SrCaRh2Ge2 in P4mm | SCAN | near-Fermi-level density of states (DOS, window half-width ≈ 0.2 eV) 0.571 states/eV per atom
Ta3ZrW2C3 in P3m1 | r2SCAN+rVV10 | near-Fermi-level density of states (DOS, window half-width ≈ 0.2 eV) 0.448 states/eV per atom
VPd2Pt in P4/mmm | revTPSS | near-Fermi-level density of states (DOS, window half-width ≈ 0.2 eV) 0.940 states/eV per atom | Fermi-surface average of vF 2.549 10⁵ m/s | spin polarization around the Fermi energy 79.24 % | highest spin magnetic moment among all atomic sites 1.316 μB
L21 ScNi2In | TM | near-Fermi-level density of states (DOS, window half-width ≈ 0.2 eV) 0.614 states/eV per atom | Fermi-surface average of vF 4.885 10⁵ m/s
tetragonal HfCu4ZnAl2 in P4/mmm | r2SCAN+SOC | near-Fermi-level density of states (DOS, window half-width ≈ 0.2 eV) 0.301 states/eV per atom
TiSnS2Se2 in Pm | TM | near-Fermi-level density of states (DOS, window half-width ≈ 0.2 eV) 0.214 states/eV per atom
V8Rh in I4/mmm | r²SCAN | near-Fermi-level density of states (DOS, window half-width ≈ 0.2 eV) 1.116 states/eV per atom
trigonal VReS3Se in P3m1, on the lattice of WReS3Se | vdW-DF-cx | near-Fermi-level density of states (DOS, window half-width ≈ 0.2 eV) 0.925 states/eV per atom | spin polarization around the Fermi energy -5.58 % | highest spin magnetic moment among all atomic sites 0.171 μB
hexagonal LaZnAs in P63/mmc | r²SCAN | near-Fermi-level density of states (DOS, window half-width ≈ 0.2 eV) 0.310 states/eV per atom
trigonal NbMoSeTe3 in P3m1, +3% biaxial strain in the (0001) plane | r²SCAN | near-Fermi-level density of states (DOS, window half-width ≈ 0.2 eV) 0.288 states/eV per atom | spin polarization around the Fermi energy -63.68 % | highest spin magnetic moment among all atomic sites 0.621 μB
tetragonal HfRu2B2 in I4/mmm, at 8 GPa | r2SCAN+SOC | near-Fermi-level density of states (DOS, window half-width ≈ 0.2 eV) 0.563 states/eV per atom
Ti4WCo3 in P4/mmm | vdW-DF3-opt2 | near-Fermi-level density of states (DOS, window half-width ≈ 0.2 eV) 0.973 states/eV per atom
orthorhombic YZrZn2 in Amm2 | BEEF-vdW | near-Fermi-level density of states (DOS, window half-width ≈ 0.2 eV) 1.293 states/eV per atom | Fermi-surface average of vF 2.154 10⁵ m/s
ZrTaB4 in Immm | LDA (VWN) | near-Fermi-level density of states (DOS, window half-width ≈ 0.2 eV) 0.237 states/eV per atom
trigonal Co2AlSi2 in P-3m1 | r²SCAN | near-Fermi-level density of states (DOS, window half-width ≈ 0.2 eV) 0.284 states/eV per atom
InTe-II, +2.4% biaxial strain in the (111) plane | WC | near-Fermi-level density of states (DOS, window half-width ≈ 0.2 eV) 0.506 states/eV per atom | Fermi-surface average of vF 9.164 10⁵ m/s
tetragonal Zr2RhAu in P4/mmm | MS-PBEl | near-Fermi-level density of states (DOS, window half-width ≈ 0.2 eV) 1.019 states/eV per atom | Fermi-surface average of vF 4.745 10⁵ m/s
V4CoZn in P4/mmm | LDA (VWN) | near-Fermi-level density of states (DOS, window half-width ≈ 0.2 eV) 1.185 states/eV per atom
tetragonal YTiCu in P4/nmm, on the lattice of YScCu | DFT-LDA | near-Fermi-level density of states (DOS, window half-width ≈ 0.2 eV) 1.176 states/eV per atom | highest spin magnetic moment among all atomic sites 0.000 μB
Ta2CoRu5 in I4/mmm, at 1.5 GPa | r2SCAN+SOC | near-Fermi-level density of states (DOS, window half-width ≈ 0.2 eV) 1.045 states/eV per atom
trigonal Ga2Al2N3P in P3m1 | MGGAC | near-Fermi-level density of states (DOS, window half-width ≈ 0.2 eV) 0.037 states/eV per atom
hexagonal CuZnGa in P-62m | HSE | near-Fermi-level density of states (DOS, window half-width ≈ 0.2 eV) 0.196 states/eV per atom
tetragonal ZnAg in P4/nmm | rev-vdW-DF2 | near-Fermi-level density of states (DOS, window half-width ≈ 0.2 eV) 0.261 states/eV per atom
tetragonal BaRu2C2 in I4/mmm, on the lattice of BaFe2C2 | r²SCAN | near-Fermi-level density of states (DOS, window half-width ≈ 0.2 eV) 0.670 states/eV per atom